Computed values

Q: What does PBEsol+DMFT give for neutral Nb on the Sc site in ScNbCo4 [F-43m] (supercell of 24 atoms)?
A: The maximum long-time d-shell magnetic moment in the paramagnetic phase is 0.298 μB and the largest instantaneous d-shell magnetic moment is 1.768 μB.

Q: What does DFT (PBEsol) give for the neutral Ge vacancy in ordered V3Sn0.5Ge0.5 [Pm-3] (relative to the pure elements, supercell of 32 atoms)?
A: The formation energy E_f is 5.2 eV.

Q: What does DFT (r2SCAN) give for a C atom occupying a N lattice site (next to 1 Hf and 5 Zr) in ordered Hf0.25Zr0.75N [C2/m] (x_C = 12.5%)?
A: The density of states N(E) averaged over approximately EF ± 0.4 eV is 0.286 states/eV per atom.

Task: estimate the DFT (PBEsol) result for a Hg atom occupying an Ag lattice site in RbAg2PS2Se2 [C2] (1-in-8 replacement) (remark: doubtful).
Answer: substitutional energy 0.6 eV

Task: estimate the PET-OMat-S (machine-learned potential) result for Co2Ni2Cu [P-3m1].
Answer: volume per atom 11 Å^3/atom

Q: What does OFR2 give for neutral Zr on the Sn site in Zr6MnSn2 [P-62m] (supercell of 27 atoms)?
A: The density of states N(E) averaged over approximately EF ± 0.4 eV is 1.090 states/eV per atom.

Q: What does PET-MAD-S 1.6 (machine-learned potential) give for Sr2Ca3Ir2 [P-1]?
A: The volume per atom is 29 Å^3/atom.

Task: estimate the hybrid DFT (HSE06) result for a (0001)-oriented film of Pt3Au2 (approximately 12 Å thick, {111} in cubic notation, with copper replacing the outermost platinum).
Answer: calculated band gap Eg 0.0 eV

Task: estimate the DFT (PBEsol) result for the neutral S vacancy (site 1 of 3) in ordered Mg0.25Cd0.75S0.75Se0.25 [P3m1] (supercell of 32 atoms).
Answer: calculated largest gap near EF 1.405 eV and calculated ε(lowest unoccupied) − ε(highest occupied) 1.405 eV

Task: estimate the vdW-DF-cx result for the (001) surface of Ti4Pd4Zn [I4/mmm] (slab thickness = 5.7 Å).
Answer: workfunction 3.7 eV

Q: What does vdW-DF-cx give for a Mo atom occupying a Nb lattice site in Mg3Nb6O11 [P-3m1] (1-in-12 replacement) (remark: doubtful)?
A: The net spin magnetisation per cell is 0.123 μB and the maximum local spin moment is 0.090 μB.

Q: What does hybrid DFT (HSE06) give for the (110) surface of Mg4La2PtAg [Amm2] (slab thickness = 9.7 Å)?
A: The density of states N(E) averaged over approximately EF ± 0.2 eV is 0.591 states/eV per atom.

Q: What does DFT-LDA give for the (001) surface of Ag2Te2Se [C2/m] (17.1 Å film)?
A: The density of states N(E) averaged over approximately EF ± 0.2 eV is 0.661 states/eV per atom.

Task: estimate the TM result for FrLi2As [Pmmn] (remark: doubtful).
Answer: orientationally averaged effective hole mass (harmonic average) 0.369 m0

Q: What does DFT (PBEsol) give for a Br atom occupying a F lattice site in a sheet of CuF3 (1-in-24 replacement) (remark: doubtful)?
A: The electron affinity (EA) is 8.5 eV.

Task: estimate the GAM result for Sn3Ge2SiN8 [R3m].
Answer: calculated largest gap near EF 0.889 eV and calculated ε(lowest unoccupied) − ε(highest occupied) 0.889 eV

Task: estimate the PET-OMat-S+D3(BJ) (machine-learned potential) result for a neutral N vacancy (next to 1 Al, 2 Sc and 3 Y) in Y3Sc4AlN8 [P2] (32-atom cell, from the pure elements).
Answer: formation energy E_f 3.6 eV

Q: What does DFT (r2SCAN) give for Cu2Al2SeTe3 [Cm]?
A: The mean Al–neighbor distance (4 nearest neighbors) is 2.593 Å.

Q: What does DFT (r2SCAN) give for the (100) surface of HfWO4 [I41md] (10.2 Å film)?
A: The workfunction is 3.8 eV.

Q: What does DFT (PBEsol) give for neutral Hf on the Zr site in Hf2ZrAgN [P4/mmm] (supercell of 30 atoms)?
A: The density of states N(E) averaged over approximately EF ± 0.4 eV is 0.536 states/eV per atom.

Task: estimate the DD-RSH-CAM result for Pb substituting for Ag in Ag3TaSSe3 [R3m] (1 in 12).
Answer: calculated largest gap near EF 1.636 eV, calculated ε(lowest unoccupied) − ε(highest occupied) 1.451 eV, net spin magnetisation per cell 1 μB and maximum local spin moment 0.267 μB

Q: What does DFT (PBEsol) give for FeCo5Ga4 [P4/mmm]?
A: The density of states N(E) averaged over approximately EF ± 0.2 eV is 0.534 states/eV per atom, the spin polarisation near the Fermi level is 12.05 %, the GH is 82.61 GPa, the modulus of elasticity (Hill average) is 218.0 GPa, the elastic stiffness coefficient c11 is 263.2 GPa and the elastic stiffness coefficient c12 is 172.6 GPa.

Task: estimate the DFT (r2SCAN) result for the (100) surface of YZrAs [P4/nmm] (slab thickness = 8.1 Å).
Answer: workfunction 3.6 eV

Task: estimate the HISS result for the (010) surface of ordered CdS0.6Se0.2Te0.2 [Imm2] (slab thickness = 6.4 Å).
Answer: ionization potential (IP) 5.9 eV